{"compound": "PtNi2CuAl4", "space_group": "P4mm", "method": "DFT-LDA", "mean density of states in a window of roughly ±0.2 eV centred on EF [states/eV per atom]": 0.322}
{"compound": "Sr2CaGa2As4", "space_group": "C2/m", "method": "DFT (PBEsol)", "mean density of states in a window of roughly ±0.2 eV centred on EF [states/eV per atom]": 0.124}
{"compound": "TaTi", "space_group": "P4/nmm", "system": "+1.5% biaxial strain in the (100) plane", "method": "BEEF-vdW", "mean density of states in a window of roughly ±0.2 eV centred on EF [states/eV per atom]": 1.942, "⟨vF⟩ [10⁵ m/s]": 3.155, "strain energy [meV per atom]": 3.609, "mean in-plane stress (negative in compression) [GPa]": 2.097}
{"compound": "WCu2Zn", "space_group": "P4/mmm", "method": "HSE12", "mean density of states in a window of roughly ±0.2 eV centred on EF [states/eV per atom]": 0.279, "G_VRH [GPa]": 77.35, "isotropic Young's modulus in the Voigt–Reuss–Hill (VRH) scheme [GPa]": 201.1, "elastic stiffness coefficient c11 [GPa]": 336.1, "elastic stiffness coefficient c12 [GPa]": 81.90, "elastic stiffness coefficient c13 [GPa]": 124.9}
{"compound": "W6PtCu", "space_group": "P4/mmm", "method": "DFT (PBEsol)", "mean density of states in a window of roughly ±0.2 eV centred on EF [states/eV per atom]": 0.614}
{"compound": "LuNiC2", "space_group": "P4/nmm", "method": "mBEEF", "mean density of states in a window of roughly ±0.2 eV centred on EF [states/eV per atom]": 0.371}
{"compound": "HfNiGa", "space_group": "P-62m", "system": "+3% biaxial strain in the (0001) plane", "method": "DFT (PBEsol)", "mean density of states in a window of roughly ±0.2 eV centred on EF [states/eV per atom]": 0.483, "strain energy [meV per atom]": 18.64, "mean in-plane stress (negative in compression) [GPa]": 5.955}
{"compound": "TiMoGe2Si2", "space_group": "F222", "method": "r2SCAN+SOC", "mean density of states in a window of roughly ±0.2 eV centred on EF [states/eV per atom]": 0.334}
{"compound": "CrW3C2N2", "space_group": "P-6m2", "method": "optB86b-vdW", "mean density of states in a window of roughly ±0.2 eV centred on EF [states/eV per atom]": 0.371}
{"compound": "Ni2CuAl", "space_group": "P4/mmm", "method": "r2SCAN meta-GGA", "mean density of states in a window of roughly ±0.2 eV centred on EF [states/eV per atom]": 0.247, "⟨vF⟩ [10⁵ m/s]": 4.883, "G_VRH [GPa]": 90.43, "isotropic Young's modulus in the Voigt–Reuss–Hill (VRH) scheme [GPa]": 233.6, "elastic stiffness coefficient c11 [GPa]": 278.3, "elastic stiffness coefficient c12 [GPa]": 116.2}
{"compound": "HfPtTe4", "space_group": "C2/m", "method": "GAM", "mean density of states in a window of roughly ±0.2 eV centred on EF [states/eV per atom]": 0.353}
{"compound": "NaAuTe2", "space_group": "C2/m", "system": "(001) plane strained biaxially by +2%", "method": "DFT-LDA", "mean density of states in a window of roughly ±0.2 eV centred on EF [states/eV per atom]": 0.193, "⟨vF⟩ [10⁵ m/s]": 8.008}
{"compound": "Ti3SbO2", "space_group": "P-3m1", "system": "P = 6 GPa", "method": "DFT (PBEsol)", "mean density of states in a window of roughly ±0.2 eV centred on EF [states/eV per atom]": 0.799}
{"compound": "Ag2Cu2CrTe4", "space_group": "C2/m", "system": "on the lattice of Na2Cu2CrTe4", "method": "DFT (PBEsol)", "mean density of states in a window of roughly ±0.2 eV centred on EF [states/eV per atom]": 0.310, "spin polarization near EF [%]": 21.72, "largest local spin magnetic moment μ_spin [μB]": 3.109}
{"compound": "Fe2PtAl3", "space_group": "P4/mmm", "system": "uniaxial strain ε = +2% along [100]", "method": "DFT-LDA", "mean density of states in a window of roughly ±0.2 eV centred on EF [states/eV per atom]": 0.740, "spin polarization near EF [%]": -35.74, "largest local spin magnetic moment μ_spin [μB]": 0.266}
{"compound": "Co4Al3Ge", "space_group": "P4/mmm", "system": "P = 10 GPa", "method": "AM05", "mean density of states in a window of roughly ±0.2 eV centred on EF [states/eV per atom]": 0.572, "spin polarization near EF [%]": 18.08, "largest local spin magnetic moment μ_spin [μB]": 0.443}
{"compound": "CrIr2Sn", "space_group": "Fm-3m", "method": "r2SCAN meta-GGA", "mean density of states in a window of roughly ±0.2 eV centred on EF [states/eV per atom]": 0.611, "⟨vF⟩ [10⁵ m/s]": 2.477, "spin polarization near EF [%]": 94.08, "largest local spin magnetic moment μ_spin [μB]": 3.222}
{"compound": "CdCu", "space_group": "P4/mmm", "method": "HSE06 hybrid DFT", "mean density of states in a window of roughly ±0.2 eV centred on EF [states/eV per atom]": 0.208, "⟨vF⟩ [10⁵ m/s]": 17.16}
{"compound": "La3PtGa5", "space_group": "P-62m", "method": "DFT (PBEsol)", "mean density of states in a window of roughly ±0.2 eV centred on EF [states/eV per atom]": 0.533}
{"compound": "Mg3Y3PtCoAl", "space_group": "P-6", "method": "WC", "remark": "doubtful", "mean density of states in a window of roughly ±0.2 eV centred on EF [states/eV per atom]": 0.932}
{"compound": "Sc3Au2Ga4", "space_group": "C2/m", "method": "r2SCAN-L", "mean density of states in a window of roughly ±0.2 eV centred on EF [states/eV per atom]": 0.524}
{"compound": "TaV3Pd4", "space_group": "Pmm2", "method": "DFT (PBEsol)", "mean density of states in a window of roughly ±0.2 eV centred on EF [states/eV per atom]": 0.874}
{"compound": "Ta3Ru3GeSi2", "space_group": "P-62m", "method": "SCAN+rVV10", "mean density of states in a window of roughly ±0.2 eV centred on EF [states/eV per atom]": 0.580}
{"compound": "Ni6AgAu", "space_group": "P4/mmm", "system": "in the ferromagnetic phase", "method": "r2SCAN meta-GGA", "mean density of states in a window of roughly ±0.2 eV centred on EF [states/eV per atom]": 1.088, "spin polarization near EF [%]": -73.64, "largest local spin magnetic moment μ_spin [μB]": 0.713}